Computed values

formula, symmetry, case, functional, remark, result, measured
Ta(110)/tetragonal zirconia-structured ZrO2(101) interface, -, -, r2SCAN+rVV10, this method failed a lab check: a work of adhesion's change between two substrates, work of interfacial separation per unit area 2.40 J/m²; work of adhesion (capped at twice the metal surface energy) 2.40 J/m²; θc 99.2 deg, -
hexagonal ZrNi3(10-10) deposited on monoclinic HfO2(10-1), -, -, r2SCAN+rVV10, this method failed a lab check: work of separation, interface separation energy 2.36 J/m², -
GaAs/AlAs on GaAs(001), -, -, HSE06 + SOC, -, conduction band offset ΔEc (positive if lower in GaAs) 0.0801 eV; valence band offset ΔEv (positive if lower in AlAs) 0.587 eV; theoretical band gap of GaAs 1.30 eV; theoretical band gap of AlAs 1.97 eV, "the interface of GaAs with AlAs: conduction band offset = 0.29 eV (AlAs's edge is the higher, 300 K), valence band offset = 0.5 eV (in size)"
pure-silica chabazite (silicon(IV) oxide), R-3m, -, DFT-r2SCAN, -, modulus of rigidity 16 GPa; tensile modulus 45 GPa, "SiO2 (amorphous, vitreous silica): Young's modulus = 75 GPa; SiO2 (amorphous, vitreous): shear modulus = 31 GPa (298 K)"
cubic TiN(100)/hexagonal YInO3(10-10) contact, -, -, r2SCAN+rVV10 with HSE06 band edges, this method failed a lab check: a barrier's change between two metals on one substrate, electron Schottky barrier 0.0354 eV; hole Schottky barrier 3.54 eV, -
monolayer WSSe (Se side down) on Tl(0001), -, -, r2SCAN+rVV10, -, unrelaxed interfacial cleavage energy 0.420 J/m²; interlayer distance 3.27 Å; WF of the contact 3.54 eV; ΔE_vac on adding the sheet 1.01 eV, -
P42/nmc HfO2(101) on R-3m KErS2(0001), -, -, r2SCAN+rVV10, -, interface separation energy 0.260 J/m²; minimum distance across the interface d_min 2.77 Å; dipole potential step across the interface 0.615 eV, -
amorphous La1O0.91N0.39 on 4H-SiC, -, -, r2SCAN with hybrid band edges, a learned potential made the glass, valence band offset (barrier for holes) 0.0880 eV, -
"cubic ScN(100) on top of cubic Sc2O3(100), fit 2", -, -, r2SCAN+rVV10 with HSE06 band edges, -, valence band offset ΔEv (positive if lower in Sc2O3) 2.85 eV; conduction band offset ΔEc (positive if lower in Sc2O3) -1.91 eV, -
cubic NiSi2(110)/cubic BN(110) contact, -, -, r2SCAN+rVV10 with HSE06 band edges, this method failed a lab check: a barrier's change between two metals on one substrate, electron Schottky barrier 2.14 eV; hole Schottky barrier 3.65 eV, -
Ag on an AlGaSb2(110) substrate, -, -, r2SCAN with HSE06 band edges, this method failed a lab check: a barrier's change between two contacts on one III–V crystal; this method failed a lab check: a barrier's change between two nitrides or other such compounds on Si or Ge, electron Schottky barrier 0.530 eV; hole Schottky barrier 0.318 eV, -
cubic HfW2(100) deposited on cubic Si(100), -, -, r2SCAN+rVV10, this method failed a lab check: work of separation, interface separation energy 4.42 J/m², -
ErIrB4, Pbam, (211) surface, DFT-r2SCAN, -, specific surface energy 2.0 J/m², -
"cubic MgO(100) deposited on tetragonal AuI(001), fit 2", -, -, r2SCAN+rVV10, -, interface separation energy 0.281 J/m²; minimum distance across the interface d_min 3.11 Å; dipole potential step across the interface -0.149 eV, -
IrTe2/ML WSe2 junction, -, -, r2SCAN+rVV10 with HSE06 band edges, "this method failed a lab check: a barrier's change between two contacts, against spectra", electron Schottky barrier 1.21 eV; hole Schottky barrier 0.537 eV, -
cubic BaF2(110) on top of cubic CaO(100), -, -, r2SCAN+rVV10 with HSE06 band edges, -, valence band offset ΔEv (positive if lower in CaO) -3.51 eV; conduction band offset ΔEc (positive if lower in CaO) 0.0107 eV, -
Sb on amorphous ZrO2, -, -, DFT-r2SCAN, a learned potential made the glass, work function of the separated electrode 4.34 eV; work of separation with slabs frozen at the interface geometry 0.275 J/m², -
Fm-3m RbBr(100) on P212121 Rb2S5(001), -, -, r2SCAN+rVV10, -, interface separation energy 0.279 J/m²; minimum distance across the interface d_min 3.37 Å; dipole potential step across the interface -0.146 eV, -
AlN/InAlN (In fraction 0.125) (substrate: In0.125Al0.875N(10−10)), -, -, HSE06 + SOC, this method failed a lab check: barrier for holes, valence band offset ΔEv (positive if lower in In0.125Al0.875N) -0.327 eV, -
C2221 BaNb2O6(021) on P-4m2 Si3Ge(110) [diamond structure (100)], -, -, r2SCAN+rVV10 with HSE06 band edges, -, valence band offset ΔEv (positive if lower in Si3Ge) -3.84 eV; conduction band offset ΔEc (positive if lower in Si3Ge) -0.322 eV, -
cubic CoAl(110) deposited on trigonal Li2ZrF6(10-10), -, -, r2SCAN+rVV10, this method failed a lab check: work of separation, interface separation energy 0.296 J/m², -
"hexagonal V2AlC(0001)/rhombohedral InF3(01-12) contact, fit 2", -, -, r2SCAN+rVV10 with HSE06 band edges, this method failed a lab check: a barrier's change between two metals on one substrate, electron Schottky barrier -0.0937 eV; hole Schottky barrier 6.53 eV, -
Mo0.5W0.5Se2/MoSSe van der Waals heterostructure, -, -, r2SCAN+rVV10 with HSE06 band edges, this method failed a lab check: barrier for holes, valence band offset ΔEv (positive if lower in Mo0.5W0.5Se2) -0.160 eV, -
rhombohedral Ni3C(10-14) deposited on cubic AlSb(100), -, -, r2SCAN+rVV10, this method failed a lab check: work of separation, interface separation energy 3.58 J/m², -
I41/amd CaCrO4(100) on P-3m1 Pd3P2S8(0001), -, -, r2SCAN+rVV10 with HSE06 band edges, -, valence band offset ΔEv (positive if lower in Pd3P2S8) -1.23 eV; conduction band offset ΔEc (positive if lower in Pd3P2S8) -0.190 eV, -
CoSi2 on a CdTe(001) substrate, -, -, r2SCAN with HSE06 band edges, this method failed a lab check: a barrier's change between two contacts on one III–V crystal; this method failed a lab check: a barrier's change between two nitrides or other such compounds on Si or Ge, electron Schottky barrier 0.681 eV; hole Schottky barrier 0.562 eV, -
cubic ZnS(110) deposited on tetragonal ZnP2(001), -, -, r2SCAN+rVV10, -, interface separation energy 0.423 J/m²; minimum distance across the interface d_min 2.37 Å; dipole potential step across the interface 0.447 eV, -
B2OY2, R-3m, partner: Mg(0001), DFT-r2SCAN, -, "W_adh with Mg(0001) (DFT, r²SCAN) 1.71 J/m²", -
orthorhombic GdScO3(001) deposited on orthorhombic CsS(011), -, -, r2SCAN+rVV10, -, interface separation energy 0.541 J/m²; minimum distance across the interface d_min 2.66 Å; dipole potential step across the interface 2.69 eV, -
Cd2GeN4Sn, I-4, -, DFT-r2SCAN, -, formation energy per atom 0.0 eV/atom, -
P63/mmc Pt2Si3(0001) on Pnma NiSi(001), -, -, r2SCAN+rVV10, -, interface separation energy 2.77 J/m²; minimum distance across the interface d_min 2.26 Å; contact potential difference Φ(Pt2Si3) − Φ(NiSi) -0.0120 eV, -
hexagonal Cd(0001) deposited on orthorhombic Ta3N5(001), -, -, r2SCAN+rVV10, -, minimum distance across the interface d_min 2.39 Å; dipole potential step across the interface 0.262 eV, -